DFT results

GaAl3P4 (space group P-43m), Pt on Ga's site, an ordered alloy by DD-RSH-CAM => r_min(Pt–P), charge state q = +2 2.31 Å, displacement of Pt from the lattice site in charge state +2 0.06 Å, r_min(Pt–P), charge state q = +1 2.32 Å, displacement of Pt from the lattice site in charge state +1 0.14 Å, r_min(Pt–P), charge state q = 0 2.36 Å, displacement of Pt from the lattice site in charge state 0 0.01 Å